We ran r2SCAN+rVV10 on InSbTe₂ [R3m, no. 160] and found that its EFG Vzz (In) is -3.00 ×10²¹ V/m², its asymmetry parameter η of the In EFG tensor is 0.00, its In quadrupolar coupling magnitude is 56.0 MHz, its highest-frequency In NQR line is 9.33 MHz, its EFG Vzz (Sb) is 0.42 ×10²¹ V/m² and its asymmetry parameter η of the Sb EFG tensor is 0.00.
When Nb2CrMn [P4/mmm] is calculated with r2SCAN, the EFG Vzz (Nb) is 0.85 ×10²¹ V/m², the asymmetry parameter η of the Nb EFG tensor is 0.46, the Nb quadrupolar coupling magnitude is 6.58 MHz, the highest-frequency Nb NQR line is 1.08 MHz, the EFG Vzz (Cr) is -0.57 ×10²¹ V/m² and the asymmetry parameter η of the Cr EFG tensor is 0.00.
We ran r2SCAN+rVV10 on C₂₀H₂₄Cl₂N₈Ru [I4, no. 79] and found that its EFG Vzz (Ru) is 8.71 ×10²¹ V/m², its asymmetry parameter η of the Ru EFG tensor is 0.00, its Ru quadrupolar coupling magnitude is 96.9 MHz and its highest-frequency Ru NQR line is 29.1 MHz.
We ran r2SCAN+U on murdochite-type MnMg₆O₈ and found that its EFG Vzz (Mg) is 0.63 ×10²¹ V/m², its asymmetry parameter η of the Mg EFG tensor is 0.33, its Mg quadrupolar coupling magnitude is 3.01 MHz, its highest-frequency Mg NQR line is 0.886 MHz, its EFG Vzz (Mn) is 0.008 ×10²¹ V/m² and its asymmetry parameter η of the Mn EFG tensor is 0.00.
When Rb3YPu2S6 [C2/m] is calculated with r2SCAN+rVV10, the EFG Vzz (Y) is 2.28 ×10²¹ V/m² and the asymmetry parameter η of the Y EFG tensor is 0.03.
We ran r2SCAN on intermetallic Mg₄Zr₅ [I4/mmm, no. 139] and found that its EFG Vzz (Mg) is 0.22 ×10²¹ V/m², its asymmetry parameter η of the Mg EFG tensor is 0.32, its Mg quadrupolar coupling magnitude is 1.06 MHz and its highest-frequency Mg NQR line is 0.311 MHz.
When intermetallic TiTaNiPt [P4mm, no. 99] is calculated with r2SCAN, the EFG Vzz (Ti) is 1.19 ×10²¹ V/m², the asymmetry parameter η of the Ti EFG tensor is 0.00, the Ti quadrupolar coupling magnitude is 7.12 MHz, the highest-frequency Ti NQR line is 1.53 MHz, the EFG Vzz (Ta) is 7.83 ×10²¹ V/m² and the asymmetry parameter η of the Ta EFG tensor is 0.00.
We ran r2SCAN on the magnesium vanadium boride MgVB₄ [P6/mmm, no. 191] and found that its EFG Vzz (Mg) is 0.11 ×10²¹ V/m², its asymmetry parameter η of the Mg EFG tensor is 0.66, its Mg quadrupolar coupling magnitude is 0.525 MHz, its highest-frequency Mg NQR line is 0.147 MHz, its EFG Vzz (V) is -1.71 ×10²¹ V/m² and its asymmetry parameter η of the V EFG tensor is 0.54.